{"compound": "Ga2Ge2LaY", "space_group": "#164", "method": "MS2", "remark": "doubtful: the cell's symmetry or starting geometry may have kept it from a lower structure", "average DOS within approximately ±0.2 eV of the Fermi level [states/eV per atom]": 0.291}
{"compound": "CdTi2Mo", "space_group": "P4/mmm", "method": "DFT-PBEsol", "average DOS within approximately ±0.2 eV of the Fermi level [states/eV per atom]": 0.918, "average band velocity magnitude at EF [10⁵ m/s]": 3.052, "G_Hill [GPa]": 41.31, "modulus of elasticity (Hill average) [GPa]": 112.1, "C11 [GPa]": 223.3, "C12 [GPa]": 110.8}
{"compound": "Cu2Sc3Zn", "space_group": "#123", "system": "+1% uniaxial strain along [110], other dimensions held", "method": "DFT-r2SCAN", "average DOS within approximately ±0.2 eV of the Fermi level [states/eV per atom]": 0.631, "strain energy Es [meV per atom]": 0.946, "stress along the uniaxial loading direction (positive for tension) [GPa]": 1.548}
{"compound": "AlCeGaZn2", "space_group": "#44", "method": "rMS-RPBEl", "average DOS within approximately ±0.2 eV of the Fermi level [states/eV per atom]": 1.252, "DOS spin polarization near EF [%]": 78.46, "largest local magnetic moment (spin contribution) [Bohr magnetons]": 0.731}
{"compound": "Co2Nb", "space_group": "#71", "method": "DFT (LDA)", "average DOS within approximately ±0.2 eV of the Fermi level [states/eV per atom]": 1.424, "average band velocity magnitude at EF [10⁵ m/s]": 2.298, "DOS spin polarization near EF [%]": -36.61, "largest local magnetic moment (spin contribution) [Bohr magnetons]": 0.662}
{"compound": "AgCu5", "space_group": "#216", "method": "DFT-r2SCAN", "average DOS within approximately ±0.2 eV of the Fermi level [states/eV per atom]": 0.311, "direction-averaged ωp [eV]": 7.107, "product of resistivity and electron mean free path, averaged over directions [10⁻¹⁶ Ω m²]": 9.147}
{"compound": "PdSb3Ta2", "space_group": "#115", "system": "on the lattice of Zr2PdSb3", "method": "DFT-HSE06", "average DOS within approximately ±0.2 eV of the Fermi level [states/eV per atom]": 0.598}
{"compound": "GeSi2VZr2", "space_group": "#65", "method": "DFT (LDA)", "average DOS within approximately ±0.2 eV of the Fermi level [states/eV per atom]": 0.895, "DOS spin polarization near EF [%]": 1.84, "largest local magnetic moment (spin contribution) [Bohr magnetons]": 0.257}
{"compound": "CuNiRuTa", "space_group": "#47", "method": "LDA (VWN)", "average DOS within approximately ±0.2 eV of the Fermi level [states/eV per atom]": 0.231}
{"compound": "CaLuMgO6W", "space_group": "#8", "system": "on the lattice of CaMgScWO6", "method": "DFT (LDA)", "average DOS within approximately ±0.2 eV of the Fermi level [states/eV per atom]": 0.485}
{"compound": "Ti2NSb", "space_group": "P63/mmc", "method": "DFT-r2SCAN", "average DOS within approximately ±0.2 eV of the Fermi level [states/eV per atom]": 0.481}
{"compound": "BCCuY", "space_group": "#129", "method": "DFT-PBEsol", "average DOS within approximately ±0.2 eV of the Fermi level [states/eV per atom]": 0.273, "G_Hill [GPa]": 87.42, "modulus of elasticity (Hill average) [GPa]": 219.3, "C11 [GPa]": 259.9, "C12 [GPa]": 107.0, "C13 [GPa]": 85.03}
{"compound": "platinum (Pt)", "space_group": "#139", "method": "DFT (LDA)", "average DOS within approximately ±0.2 eV of the Fermi level [states/eV per atom]": 1.122, "average band velocity magnitude at EF [10⁵ m/s]": 6.588, "direction-averaged ωp [eV]": 9.985, "free-carrier plasma energy in the ab plane [eV]": 9.760, "unscreened plasma frequency along c [eV]": 10.42, "product of resistivity and electron mean free path, averaged over directions [10⁻¹⁶ Ω m²]": 3.856, "experimental value": "Pt (Fm-3m): plasma energy = 5.1 eV, plasma energy = 6.6 eV (300 K, infrared Drude fit); Pt (fcc, Fm-3m): plasma energy = 5.15 eV (optical)"}
{"compound": "MnRh2Ta", "space_group": "#123", "method": "DFT-r2SCAN", "remark": "doubtful: it relaxed to a cell whose proportions differ from the given one's by over 8%", "average DOS within approximately ±0.2 eV of the Fermi level [states/eV per atom]": 0.444, "average band velocity magnitude at EF [10⁵ m/s]": 4.637, "DOS spin polarization near EF [%]": -81.05, "largest local magnetic moment (spin contribution) [Bohr magnetons]": 3.772}
{"compound": "As4BGaSb2", "space_group": "#156", "method": "DFT-PBEsol", "average DOS within approximately ±0.2 eV of the Fermi level [states/eV per atom]": 0.384}
{"compound": "B4Ti3Zr", "space_group": "#25", "method": "GAM", "average DOS within approximately ±0.2 eV of the Fermi level [states/eV per atom]": 0.679}
{"compound": "ScGe2", "space_group": "Cmcm", "system": "+1.2% uniaxial strain along [001]", "method": "DFT (LDA)", "average DOS within approximately ±0.2 eV of the Fermi level [states/eV per atom]": 0.370, "strain energy Es [meV per atom]": 1.269, "stress along the uniaxial loading direction (positive for tension) [GPa]": 2.003}
{"compound": "hafnium monosilicide (HfSi)", "space_group": "#63", "method": "MS-B86bl", "average DOS within approximately ±0.2 eV of the Fermi level [states/eV per atom]": 0.246}
{"compound": "AlIn2Sc", "space_group": "#123", "method": "SCAN", "average DOS within approximately ±0.2 eV of the Fermi level [states/eV per atom]": 0.440}
{"compound": "CaSrZn", "space_group": "#129", "method": "DFT-HSE06", "average DOS within approximately ±0.2 eV of the Fermi level [states/eV per atom]": 0.849, "G_Hill [GPa]": 8.82, "modulus of elasticity (Hill average) [GPa]": 23.16, "C11 [GPa]": 26.57, "C12 [GPa]": 18.91, "C13 [GPa]": 14.94}
{"compound": "W4C3", "space_group": "Cmmm", "system": "on the lattice of V4C3", "method": "DFT-HSE06", "average DOS within approximately ±0.2 eV of the Fermi level [states/eV per atom]": 0.259}
{"compound": "Ru2IrNi2Al5", "space_group": "P4mm", "system": "+1.5% uniaxial strain along [100]", "method": "SCAN", "average DOS within approximately ±0.2 eV of the Fermi level [states/eV per atom]": 0.389}
{"compound": "GeSi2Y2", "space_group": "#71", "method": "DFT-r2SCAN", "average DOS within approximately ±0.2 eV of the Fermi level [states/eV per atom]": 0.275, "direction-averaged ωp [eV]": 3.805, "product of resistivity and electron mean free path, averaged over directions [10⁻¹⁶ Ω m²]": 25.03}
{"compound": "CoNi3Fe2", "space_group": "P2/m", "method": "vdW-DF", "average DOS within approximately ±0.2 eV of the Fermi level [states/eV per atom]": 0.729, "DOS spin polarization near EF [%]": -57.70, "largest local magnetic moment (spin contribution) [Bohr magnetons]": 2.628}
{"compound": "Be2BiGe2Sb3", "space_group": "#5", "system": "on the lattice of Be2Si2BiSb3", "method": "DFT-PBEsol", "average DOS within approximately ±0.2 eV of the Fermi level [states/eV per atom]": 0.045}
{"compound": "BiSbZr2", "space_group": "#160", "system": "-1.5% uniaxial strain along [0001]", "method": "r2SCAN+SOC", "average DOS within approximately ±0.2 eV of the Fermi level [states/eV per atom]": 0.286, "average band velocity magnitude at EF [10⁵ m/s]": 2.826}
{"compound": "Sc2HfInC", "space_group": "P4/mmm", "system": "+1.5% uniaxial strain along [110], other dimensions held", "method": "LDA+SOC", "average DOS within approximately ±0.2 eV of the Fermi level [states/eV per atom]": 0.433}
{"compound": "Au2Zr", "space_group": "#139", "method": "DFT-PBEsol", "average DOS within approximately ±0.2 eV of the Fermi level [states/eV per atom]": 0.543, "average band velocity magnitude at EF [10⁵ m/s]": 2.487, "G_Hill [GPa]": 36.42, "modulus of elasticity (Hill average) [GPa]": 101.9, "C11 [GPa]": 179.7, "C12 [GPa]": 175.9}
{"compound": "Ge2NbSi2W", "space_group": "#12", "method": "DFT-r2SCAN", "average DOS within approximately ±0.2 eV of the Fermi level [states/eV per atom]": 0.264, "direction-averaged ωp [eV]": 4.231, "product of resistivity and electron mean free path, averaged over directions [10⁻¹⁶ Ω m²]": 17.45}
{"compound": "Pd8STe", "space_group": "#81", "system": "-1.6% biaxial strain in the (001) plane", "method": "r2SCAN+SOC", "average DOS within approximately ±0.2 eV of the Fermi level [states/eV per atom]": 0.454, "strain energy Es [meV per atom]": 3.143, "mean biaxial stress (tension positive) [GPa]": -1.891}
{"compound": "TiZrB2", "space_group": "Amm2", "method": "vdW-DF-cx", "average DOS within approximately ±0.2 eV of the Fermi level [states/eV per atom]": 0.703, "average band velocity magnitude at EF [10⁵ m/s]": 3.138}
{"compound": "gamma-CuTi", "space_group": "#129", "system": "+1.2% biaxial strain in the (100) plane", "method": "optB88-vdW", "average DOS within approximately ±0.2 eV of the Fermi level [states/eV per atom]": 0.626, "average band velocity magnitude at EF [10⁵ m/s]": 3.858, "strain energy Es [meV per atom]": 2.018, "mean biaxial stress (tension positive) [GPa]": 1.925}